With GGA-PBEsol, we obtain for the (10-10) surface of URhIn (P-62m) (18.5 Å film) a net moment of 0.7 μB/atom. With rVV10, we obtain for Fe2NiTe2 (Ibam) a net moment of 1.0 μB/atom. With DFT-LDA, we obtain for the (110) surface of CrIrAl2 (Fm-3m) (8.5 Å film) a net moment of 0.8 μB/atom. Calculations on a (100) slab of Fe-Pt-Ni compound FePtNi₂ (I4̄m2, no. 119) (5.4 Å thick layer) with r2SCAN+rVV10 yield a net moment of 1.3 μB/atom. With r2SCAN+rVV10, we obtain for a sheet of HMnCl3 (P-1) (1 layer) (remark: not the ground state) a net moment of 1.0 μB/atom. With HLE16, we obtain for the (001) surface of Tl2ReCl2Br4 (C2/m) (17.7 Å film) (remark: not the ground state) a net moment of 0.3 μB/atom. With r2SCAN+D3(BJ)-ATM, we obtain for the (112̄0) corundum-type divanadium trioxide surface (7.2 Å thick layer) a net moment of 0.8 μB/atom. Calculations on the Mo-Au compound MoAu₅ (Amm2, no. 38) with WC yield a net moment of 0.1 μB/atom. Calculations on a (110) film of Y-Mn-Au compound YMnAu₄ (ca. 8 Å thick) with GGA-PBEsol yield a net moment of 0.7 μB/atom. Calculations on a (112̄0) slab of V-Cr-Al compound V₃Cr₂Al₂ (R3̄m, no. 166) (10.5 Å thick layer) with r2SCAN meta-GGA (remark: doubtful) yield a net moment of 0.1 μB/atom. Calculations on the (100) surface of Co2PtNi4 (Imm2) (3.8 Å film) with r2SCAN meta-GGA yield a net moment of 1.2 μB/atom. With r2SCAN meta-GGA, we obtain for Ta4VCrFe2 (P4/mmm) a net moment of 0.3 μB/atom.